Relaxed structures from a DFT study of CH4 adsorbed on Al/Co-terminated CoAl(110) precovered with 6.6 Al(CH3) per nm²

They can include metastable forms and reference structures, such as a clean host or a free molecule. Learned potentials proposed many of the starting structures, and made any amorphous part.

A slab (Al38C7Co32H22), relaxed in rev-vdW-DF2 with the first 32 atoms held:
99
Lattice="9.8332 0 0 -3.2777 9.2708 0 0 0 27.5" pbc="T T F"
Al 0 0 6
Co 2.458 0 6
Al 4.917 0 6
Co 7.375 0 6
Co -0.819 2.318 6
Al 1.639 2.318 6
Co 4.097 2.318 6
Al 6.555 2.318 6
Al -1.639 4.635 6
Co 0.819 4.635 6
Al 3.278 4.635 6
Co 5.736 4.635 6
Co -2.458 6.953 6
Al 0 6.953 6
Co 2.458 6.953 6
Al 4.917 6.953 6
Co 0.819 1.159 8.007
Al 3.278 1.159 8.007
Co 5.736 1.159 8.007
Al 8.194 1.159 8.007
Al 0 3.477 8.007
Co 2.458 3.477 8.007
Al 4.917 3.477 8.007
Co 7.375 3.477 8.007
Co -0.819 5.794 8.007
Al 1.639 5.794 8.007
Co 4.097 5.794 8.007
Al 6.555 5.794 8.007
Al -1.639 8.112 8.007
Co 0.819 8.112 8.007
Al 3.278 8.112 8.007
Co 5.736 8.112 8.007
Co 7.389 0.003 10.013
Al 9.825 0.006 10.046
Al 1.634 2.309 10.006
Co 4.098 2.319 9.998
Al 6.546 2.324 9.991
Co 9.016 2.303 10.013
Al -1.634 4.644 10.006
Al 3.287 4.629 9.991
Co 5.735 4.634 9.998
Co 0.818 4.65 10.013
Al 0.008 6.947 10.046
Co -2.453 6.961 10.031
Co 2.444 6.95 10.013
Al 4.923 6.961 10.006
Co -0.825 9.263 10.031
Al 1.632 9.263 10.006
Co 5.717 1.157 11.942
Co 2.463 3.459 11.943
Co 7.37 3.494 11.942
Co 4.115 5.796 11.943
Al 3.287 1.173 12.013
Al 0 3.477 11.981
Al 6.545 5.78 12.013
Al -1.639 8.112 12.02
Al 3.278 8.112 11.981
Co 0.811 1.169 12.137
Al 8.124 1.208 12.109
Al 1.709 5.745 12.108
Co -0.812 5.785 12.137
Co 0.831 8.108 12.137
Co 5.724 8.116 12.137
Al 4.917 3.477 12.184
Al 5.097 0.187 13.916
Al 1.754 2.55 13.916
Al 8.078 4.403 13.916
Al 4.735 6.767 13.916
Al -0.022 6.969 14.012
Al -3.254 9.254 14.012
C 5.396 0.427 15.849
C 1.871 2.92 15.849
C 7.95 4.041 15.849
C 4.424 6.533 15.848
H 6.267 1.084 16.004
H 7.62 3.001 16.003
H 2.181 3.966 15.999
H 3.538 5.895 15.997
C -0.112 7.032 15.985
C -3.157 9.185 15.985
H 4.533 0.912 16.333
H 2.628 2.284 16.337
H 7.206 4.694 16.334
H 5.273 6.029 16.338
H 1.062 0.336 16.364
H 9.129 0.5 16.427
H 0.918 2.761 16.374
H -0.928 4.183 16.375
H 0.715 6.445 16.422
H -1.052 6.608 16.367
H 4.259 7.485 16.374
H -0.025 8.059 16.368
H 6.589 8.157 16.364
H 2.301 8.749 16.375
H 4.931 3.468 17.202
C 4.831 3.528 18.292
H 3.985 4.177 18.545
H 4.66 2.524 18.697
H 5.753 3.941 18.72

A slab (Al38C7Co32H22), relaxed in rev-vdW-DF2 with the first 32 atoms held:
99
Lattice="9.8332 0 0 -3.2777 9.2708 0 0 0 27.5" pbc="T T F"
Al 0 0 6
Co 2.458 0 6
Al 4.917 0 6
Co 7.375 0 6
Co -0.819 2.318 6
Al 1.639 2.318 6
Co 4.097 2.318 6
Al 6.555 2.318 6
Al -1.639 4.635 6
Co 0.819 4.635 6
Al 3.278 4.635 6
Co 5.736 4.635 6
Co -2.458 6.953 6
Al 0 6.953 6
Co 2.458 6.953 6
Al 4.917 6.953 6
Co 0.819 1.159 8.007
Al 3.278 1.159 8.007
Co 5.736 1.159 8.007
Al 8.194 1.159 8.007
Al 0 3.477 8.007
Co 2.458 3.477 8.007
Al 4.917 3.477 8.007
Co 7.375 3.477 8.007
Co -0.819 5.794 8.007
Al 1.639 5.794 8.007
Co 4.097 5.794 8.007
Al 6.555 5.794 8.007
Al -1.639 8.112 8.007
Co 0.819 8.112 8.007
Al 3.278 8.112 8.007
Co 5.736 8.112 8.007
Al -0.001 0 10.038
Co 2.447 0 10.013
Co -0.82 2.318 10.028
Al 1.64 2.3 10.008
Co 4.097 2.317 9.996
Al 6.554 2.336 10.008
Al -1.638 4.636 10.037
Co 0.809 4.638 10.014
Al 3.277 4.636 9.993
Co 5.747 4.635 10.012
Al 0 6.935 10.009
Co -2.458 6.953 10.032
Co 2.458 6.953 10
Al 4.916 6.971 10.009
Al 1.64 9.27 9.994
Co 4.107 9.268 10.015
Co 5.75 1.203 11.942
Co 2.444 3.432 11.943
Co 4.114 5.839 11.94
Co 0.803 8.068 11.942
Al 8.179 1.16 12.013
Al 0.014 3.476 12.013
Al 6.555 5.787 12.021
Al -1.638 8.119 12.023
Al 3.354 1.109 12.069
Co 0.837 1.163 12.135
Al 4.84 3.527 12.066
Co 7.357 3.473 12.134
Al 1.714 5.748 12.086
Co -0.798 5.799 12.136
Co 5.715 8.107 12.136
Al 3.203 8.158 12.088
Al 6.362 2.156 13.928
Al 1.827 2.485 13.929
Al 4.78 6.744 13.927
Al 0.141 7.157 13.927
Al 9.782 0.036 14
Al -1.59 4.6 14
C 6.02 1.964 15.858
C 2.143 2.696 15.862
C 4.633 6.373 15.857
C 0.303 7.511 15.86
C 9.615 0.153 15.968
H 5.154 1.3 16.005
H 2.991 3.382 16.017
C -1.438 4.481 15.969
H 4.33 5.323 16
H 0.641 8.549 16.009
H -0.17 1.196 16.316
H 5.795 2.929 16.339
H 8.342 3.438 16.316
H -0.496 4.915 16.333
H 1.056 6.848 16.32
H 3.859 7.006 16.321
H 5.391 8.988 16.319
H 6.876 1.519 16.391
H 2.384 1.74 16.353
H 1.269 3.123 16.38
H 5.569 6.542 16.41
H -0.639 7.372 16.412
H 7.57 5.026 16.457
H -2.676 8.878 16.464
H 2.521 8.683 18.027
H 4.184 8.97 18.627
C 3.204 8.545 18.873
H 3.312 7.475 19.087
H 2.796 9.055 19.754

A slab (Al38C7Co32H22), relaxed in rev-vdW-DF2 with the first 32 atoms held:
99
Lattice="9.8332 0 0 -3.2777 9.2708 0 0 0 27.5" pbc="T T F"
Al 0 0 6
Co 2.458 0 6
Al 4.917 0 6
Co 7.375 0 6
Co -0.819 2.318 6
Al 1.639 2.318 6
Co 4.097 2.318 6
Al 6.555 2.318 6
Al -1.639 4.635 6
Co 0.819 4.635 6
Al 3.278 4.635 6
Co 5.736 4.635 6
Co -2.458 6.953 6
Al 0 6.953 6
Co 2.458 6.953 6
Al 4.917 6.953 6
Co 0.819 1.159 8.007
Al 3.278 1.159 8.007
Co 5.736 1.159 8.007
Al 8.194 1.159 8.007
Al 0 3.477 8.007
Co 2.458 3.477 8.007
Al 4.917 3.477 8.007
Co 7.375 3.477 8.007
Co -0.819 5.794 8.007
Al 1.639 5.794 8.007
Co 4.097 5.794 8.007
Al 6.555 5.794 8.007
Al -1.639 8.112 8.007
Co 0.819 8.112 8.007
Al 3.278 8.112 8.007
Co 5.736 8.112 8.007
Al 0.006 0.007 10.006
Co 2.466 0.01 10.029
Co -0.807 2.317 10.012
Al 1.63 2.324 10.044
Co 4.09 2.307 10.029
Al 6.549 2.308 10.006
Co 0.824 4.624 10.012
Al 3.273 4.627 10.007
Co 5.737 4.638 9.996
Al 8.185 4.642 9.991
Al 4.924 6.947 9.993
Al 0.007 6.962 10.006
Co 2.456 6.967 10.017
Co 7.373 6.951 9.996
Al 1.648 9.265 10.048
Co 4.083 9.268 10.017
Co 7.355 3.47 11.944
Co -0.82 5.815 11.944
Co 4.104 5.775 11.946
Co 5.757 8.112 11.945
Al 3.267 1.166 12.031
Al 8.199 1.153 11.996
Al 4.931 3.485 11.998
Al 1.646 5.792 11.996
Al -1.642 8.095 11.998
Co 0.808 1.163 12.136
Co 5.746 1.153 12.136
Al -0.076 3.53 12.076
Co 2.45 3.486 12.136
Co 0.828 8.104 12.136
Al 3.347 8.063 12.12
Al 6.558 5.793 12.182
Al 6.731 2.501 13.919
Al 3.449 4.819 13.917
Al -0.114 6.727 13.919
Al 6.438 9.048 13.917
Al 4.862 0.039 14.009
Al 1.558 2.374 14.011
C 7.036 2.731 15.853
C 3.76 5.042 15.851
C -0.229 6.364 15.854
C 6.328 8.679 15.851
C 4.635 0.201 15.966
C 1.34 2.528 15.969
H 7.943 3.337 16.005
H -0.499 5.307 16.007
H 4.701 5.595 16.002
H 6.119 7.608 16
H 4.695 1.249 16.295
H 0.37 2.124 16.294
H 6.199 3.27 16.326
H 1.397 3.577 16.295
H 2.953 5.627 16.32
H -1.015 6.974 16.326
H 0.39 9.063 16.297
H 5.505 9.245 16.318
H 7.162 1.779 16.391
H 3.829 4.087 16.395
H 0.711 6.562 16.391
H -2.584 8.932 16.397
H 2.126 1.972 16.507
H 2.146 8.917 16.501
H 4.03 7.584 17.887
C 3.549 7.869 18.83
H 2.523 7.484 18.852
H 3.531 8.962 18.919
H 4.116 7.444 19.667

A slab (Al38C7Co32H22), relaxed in rev-vdW-DF2 with the first 32 atoms held:
99
Lattice="9.8332 0 0 -3.2777 9.2708 0 0 0 27.5" pbc="T T F"
Al 0 0 6
Co 2.458 0 6
Al 4.917 0 6
Co 7.375 0 6
Co -0.819 2.318 6
Al 1.639 2.318 6
Co 4.097 2.318 6
Al 6.555 2.318 6
Al -1.639 4.635 6
Co 0.819 4.635 6
Al 3.278 4.635 6
Co 5.736 4.635 6
Co -2.458 6.953 6
Al 0 6.953 6
Co 2.458 6.953 6
Al 4.917 6.953 6
Co 0.819 1.159 8.007
Al 3.278 1.159 8.007
Co 5.736 1.159 8.007
Al 8.194 1.159 8.007
Al 0 3.477 8.007
Co 2.458 3.477 8.007
Al 4.917 3.477 8.007
Co 7.375 3.477 8.007
Co -0.819 5.794 8.007
Al 1.639 5.794 8.007
Co 4.097 5.794 8.007
Al 6.555 5.794 8.007
Al -1.639 8.112 8.007
Co 0.819 8.112 8.007
Al 3.278 8.112 8.007
Co 5.736 8.112 8.007
Al 0 0 10.038
Co 2.447 0 10.013
Co -0.819 2.318 10.029
Al 1.64 2.3 10.007
Co 4.097 2.318 9.995
Al 6.555 2.336 10.007
Al -1.639 4.636 10.039
Co 0.809 4.638 10.014
Al 3.277 4.637 9.993
Co 5.747 4.635 10.014
Al 0 6.935 10.009
Co -2.458 6.953 10.033
Co 2.458 6.953 9.999
Al 4.917 6.971 10.009
Al 1.639 9.269 9.992
Co 4.107 9.268 10.013
Co 5.75 1.203 11.939
Co 2.445 3.433 11.941
Co 4.113 5.839 11.941
Co 0.803 8.067 11.942
Al 8.181 1.159 12.012
Al 0.014 3.476 12.014
Al 6.552 5.788 12.025
Al -1.637 8.119 12.024
Al 3.355 1.109 12.068
Co 0.839 1.164 12.135
Al 4.84 3.526 12.069
Co 7.356 3.471 12.135
Al 1.714 5.748 12.085
Co -0.799 5.798 12.138
Co 5.715 8.109 12.137
Al 3.202 8.159 12.082
Al 6.368 2.143 13.926
Al 1.831 2.487 13.928
Al 4.764 6.759 13.927
Al 0.146 7.153 13.929
Al 9.789 0.035 14.001
Al -1.596 4.601 14.002
C 6.05 1.906 15.855
C 2.165 2.711 15.857
C 4.555 6.443 15.86
C 0.329 7.486 15.863
C 9.66 0.154 15.972
H 5.205 1.214 15.997
H 3.022 3.39 15.993
C -1.469 4.492 15.973
H 4.155 5.43 16.025
H 0.698 8.511 16.024
H -0.13 1.198 16.316
H 8.298 3.452 16.327
H -0.53 4.923 16.348
H 1.065 6.796 16.311
H 3.835 7.157 16.296
H 6.924 1.476 16.37
H 2.403 1.758 16.355
H 5.802 2.853 16.358
H 1.302 3.153 16.38
H 7.535 5.047 16.445
H 5.494 6.537 16.425
H -0.613 7.367 16.419
H -2.611 8.892 16.448
H 5.452 8.978 16.35
H 4.313 3.626 18.502
H 5.988 4.239 18.659
H 4.602 5.328 18.975
C 4.971 4.3 19.064
H 4.982 4.003 20.119

A slab (Al38C7Co32H22), relaxed in rev-vdW-DF2 with the first 32 atoms held:
99
Lattice="9.8332 0 0 -3.2777 9.2708 0 0 0 27.5" pbc="T T F"
Al 0 0 6
Co 2.458 0 6
Al 4.917 0 6
Co 7.375 0 6
Co -0.819 2.318 6
Al 1.639 2.318 6
Co 4.097 2.318 6
Al 6.555 2.318 6
Al -1.639 4.635 6
Co 0.819 4.635 6
Al 3.278 4.635 6
Co 5.736 4.635 6
Co -2.458 6.953 6
Al 0 6.953 6
Co 2.458 6.953 6
Al 4.917 6.953 6
Co 0.819 1.159 8.007
Al 3.278 1.159 8.007
Co 5.736 1.159 8.007
Al 8.194 1.159 8.007
Al 0 3.477 8.007
Co 2.458 3.477 8.007
Al 4.917 3.477 8.007
Co 7.375 3.477 8.007
Co -0.819 5.794 8.007
Al 1.639 5.794 8.007
Co 4.097 5.794 8.007
Al 6.555 5.794 8.007
Al -1.639 8.112 8.007
Co 0.819 8.112 8.007
Al 3.278 8.112 8.007
Co 5.736 8.112 8.007
Al -0.001 0 10.038
Co 2.447 0 10.013
Co -0.82 2.318 10.028
Al 1.64 2.3 10.008
Co 4.097 2.318 9.995
Al 6.555 2.336 10.008
Al -1.638 4.636 10.037
Co 0.809 4.638 10.014
Al 3.277 4.637 9.993
Co 5.747 4.635 10.012
Al 0 6.935 10.009
Co -2.458 6.953 10.032
Co 2.458 6.953 10
Al 4.916 6.971 10.009
Al 1.64 9.27 9.993
Co 4.107 9.268 10.015
Co 5.75 1.203 11.942
Co 2.444 3.432 11.943
Co 4.114 5.839 11.941
Co 0.803 8.068 11.942
Al 8.179 1.16 12.013
Al 0.015 3.476 12.012
Al 6.554 5.787 12.021
Al -1.638 8.119 12.023
Al 3.354 1.109 12.069
Co 0.837 1.163 12.135
Al 4.84 3.527 12.066
Co 7.357 3.473 12.134
Al 1.714 5.748 12.086
Co -0.798 5.799 12.136
Co 5.715 8.107 12.136
Al 3.203 8.158 12.088
Al 6.362 2.156 13.928
Al 1.827 2.485 13.929
Al 4.78 6.745 13.927
Al 0.141 7.157 13.927
Al 9.783 0.036 14
Al -1.589 4.6 14
C 6.021 1.966 15.858
C 2.145 2.696 15.862
C 4.63 6.377 15.858
C 0.304 7.511 15.86
C 9.618 0.154 15.968
H 5.155 1.302 16.007
H 2.993 3.382 16.016
C -1.436 4.481 15.969
H 4.319 5.33 16.002
H 0.642 8.55 16.009
H -0.17 1.197 16.315
H 5.795 2.932 16.338
H 8.343 3.438 16.316
H -0.494 4.915 16.332
H 1.057 6.848 16.32
H 3.861 7.016 16.323
H 5.397 8.986 16.321
H 6.877 1.523 16.391
H 2.386 1.74 16.353
H 1.271 3.124 16.38
H 5.568 6.539 16.41
H -0.638 7.372 16.413
H 7.572 5.027 16.457
H -2.67 8.882 16.463
H 2.535 8.676 18.01
H 4.197 9.008 18.593
C 3.215 8.602 18.867
H 3.323 7.551 19.16
H 2.804 9.177 19.705
